DFT results

- (10-12)-oriented Lu5Pt3 surface in P63/mcm: r²SCAN WF 3.34 eV